Calculated properties

Calculations on 1L-HfSe2 on polar 1L-Ga2Se3 (α-In2Se3 type) (1×1 stacked on 1×1, lattice mismatch accommodated by straining the polar layer, when its dipole moment, initially directed away from HfSe2, is reversed) with HSE06 on r2SCAN+rVV10 geometries (remark: not checked against measurements) yield a change in valence band offset (HfSe2 VBM minus polar-layer VBM) of -1.355 eV, a shift in CB offset, HfSe2 edge minus polar-layer edge of -1.211 eV and a change in the atom-averaged electrostatic potential difference V(HfSe2) − V(polar layer) of 1.307 V.